When a thin (110)-oriented layer of Ni4Pd (about 8 Å thick ({210} on the underlying cubic axes), with Co for the outermost Ni) is calculated with HSEsol, the mean density of states in a window of roughly ±0.2 eV centred on E_F is 0.249 states/eV per atom, the near-E_F spin polarization is -16.14 % and the largest single-site spin moment (m_max) is 2.098 μ_B. When the (110) face of orthorhombic CaRhZn in Pnma, #62 (11.1 Å film) is calculated with vdW-DF3-opt1, the mean density of states in a window of roughly ±0.2 eV centred on E_F is 0.464 states/eV per atom.